Simulation summary

With DFT-r2SCAN, we obtain for tetragonal Cd4MnSe4Te (space group I-4) an elastic stiffness c33 of 60.35 GPa, an elastic stiffness c44 of 21.54 GPa, a largest single-site spin moment (m_max) of 4.453 μ_B, a ν_H of 0.362, an isotropic aggregate V_P of 3.584 km s⁻¹ and a transverse wave speed c_T in a polycrystalline solid of 1.667 km s⁻¹.
With DFT-r2SCAN, we obtain for D1a WNi4 an elastic stiffness c33 of 346.2 GPa, an elastic stiffness c44 of 157.6 GPa, a ν_H of 0.322, an isotropic aggregate V_P of 5.740 km s⁻¹, a transverse wave speed c_T in a polycrystalline solid of 2.943 km s⁻¹ and a Θ_D (elastic) of 436.6 K.
Calculations on Mg2Y3Sn (space group P-3m1) with DFT-PBEsol yield an elastic stiffness c33 of 122.1 GPa, an elastic stiffness c44 of 25.38 GPa, a ν_H of 0.276, an isotropic aggregate V_P of 4.449 km s⁻¹, a transverse wave speed c_T in a polycrystalline solid of 2.476 km s⁻¹ and a Θ_D (elastic) of 278.0 K.
With DFT-PBEsol, we obtain for tetragonal ZrTaNbSb (space group I4/mmm) an elastic stiffness c33 of 287.2 GPa, an elastic stiffness c44 of 58.22 GPa, a ν_H of 0.312, an isotropic aggregate V_P of 4.849 km s⁻¹, a transverse wave speed c_T in a polycrystalline solid of 2.532 km s⁻¹ and a Θ_D (elastic) of 314.3 K.